DFT results

Formula, Space group, Functional, Result
Sr2LaAg, P4mm, r²SCAN, formation enthalpy -0.09 eV/atom
KAmO₃, Pm3̄m, r²SCAN, formation enthalpy -2.42 eV/atom
Rb₂GaWF₆, Fm3̄m, r2SCAN+U, TN 1.1 K; molecular-field ordering temperature 1.5 K; paramagnetic Curie–Weiss temperature -1.0 K; magnon bandwidth W 0.27 meV
Ca2CuZn3Ga4, P-4m2, r²SCAN, imaginary dielectric function ε2 (interband only) at 3 eV 13; imaginary dielectric function ε2 (interband only) at 5 eV 5.7
NiPdRhS4, Imma, r²SCAN, dip position in the reflection spectrum 560 nm; R_min at the reflectivity dip 44 %
Ti4Zn3, P6/mmm, r²SCAN, C_abs/V of a small sphere in water (400–700 nm) 19 μm²/μm³; C_abs/V of a small sphere in water (700–1350 nm) 6.2 μm²/μm³
CaY₂Ga₆, P6/mmm, r²SCAN, "plasma frequency 3.85 eV; vF,rms 5.90 ×10⁵ m/s; product of electrical resistivity ρ and carrier mean free path λ 20.7 ×10⁻¹⁶ Ω m²; smallest intraband plasma frequency 3.83 eV; highest plasma frequency ωp in any direction 3.89 eV; ρλ along the most favorable axis 18.2 ×10⁻¹⁶ Ω m²"
Zr2ZnGe2, C2/m, r²SCAN, imaginary dielectric function ε2 (interband only) at 3 eV 16; imaginary dielectric function ε2 (interband only) at 5 eV 13